{"compound": "triclinic Lu3GaZr2F20", "space_group": "P1, triclinic", "method": "r²SCAN", "density [g/cm³]": 4.99, "energy above competing phases [meV/atom]": 39, "cohesive energy [eV/atom]": 5.71}
{"compound": "hexagonal ScAl2B6", "space_group": "P6/mmm, hexagonal", "method": "r2SCAN, from the optical spectrum", "plasma energy of the free electrons [eV]": 5.76}
{"compound": "demicheleite-(I) (BiSI)", "method": "r2SCAN+rVV10 with independent particles and r2SCAN+rVV10's gap", "electronic permittivity by independent particles": 9.75, "spread of the onset of absorption between polarisations [eV]": 0.22}
{"compound": "triclinic Ag3Pb2Mg2F11", "space_group": "P-1, triclinic", "method": "r²SCAN", "volume [Å³ per atom]": 13.4}
{"compound": "cubic MgPt3", "space_group": "Pm-3m, cubic", "method": "r²SCAN", "magnetic moment [μB per atom]": 0.00}
{"compound": "K2Be2O3", "space_group": "P-1", "method": "r²SCAN", "magnetic moment [μB per atom]": 0.00}
{"compound": "B2 ScIr", "space_group": "Pm-3m, cubic", "method": "r²SCAN", "phonon-limited resistivity at 300 K along the best direction in r2SCAN [μΩ cm]": 3.08, "ratio of the highest to the lowest resistivity by direction in r2SCAN": 1, "phonon-limited resistivity at 77 K by Ziman's formula in r2SCAN [μΩ cm]": 0.49, "rise of the phonon-limited resistivity with temperature at 300 K in r2SCAN [% per K]": 0.37, "Drude lifetime of the electrons at 300 K in r2SCAN [fs]": 126.5, "plasma energy in r2SCAN [eV]": 3.55}
{"compound": "CsMoO2(AsO4)", "space_group": "Fddd", "method": "PBE0", "magnetic moment [μB per atom]": 0.00}